DFT results

Ge2Mn2Y (I4/mmm); BEEF-vdW; heat of formation -0.48 eV atom⁻¹
Al2NP (Pmc21); r²SCAN; heat of formation -1.01 eV atom⁻¹
Cu3RhSc2Si4 (C222); PET-OMat-S (machine-learned potential); heat of formation -0.62 eV atom⁻¹
Al9Nb2Ta (Fmmm); PBEsol; heat of formation -0.40 eV atom⁻¹
TaAlAg4 (F-43m); LDA (remark: doubtful: it includes the strain energy of another functional's geometry); heat of formation 0.49 eV atom⁻¹
Cd5PbS6 (R3); SOGGA; heat of formation -0.51 eV atom⁻¹
Fr4BiAsP4 (Fmm2); PBEsol; heat of formation -0.33 eV atom⁻¹
CuIr3 (Cmmm); PET-MAD-S 1.6 (machine-learned potential); heat of formation 0.13 eV atom⁻¹
Mn2Ni9Sn (P-3m1); MACE-MPA-0 (machine-learned potential); heat of formation -0.13 eV atom⁻¹
Heusler MnRu2Sb; RPA@PBEsol (remark: doubtful: it includes the strain energy of another functional's geometry); heat of formation -0.22 eV atom⁻¹
Ge3S2Se2Sn (R3m); PET-OMat-S (machine-learned potential); heat of formation -0.27 eV atom⁻¹
Mg6SSe5 (C2/m); WC (remark: doubtful: it includes the strain energy of another functional's geometry); heat of formation -1.31 eV atom⁻¹